Computed values

## SrCu₂Se₂ (I4/mmm, #139)
PET-OMAD-S (machine-learned potential) results
shear modulus (VRH average): 24.22 GPa
modulus of elasticity (Hill average): 64.33 GPa
c11: 117.0 GPa
c12: 19.45 GPa
c13: 44.66 GPa
c33: 111.9 GPa

## ordered Sc₀.₅In₀.₅N (P4/mmm, #123), external pressure of 6 GPa
GGA-PBEsol results
remark: without LO-TO splitting
highest phonon wavenumber at q = 0 (without LO–TO splitting): 532 cm⁻¹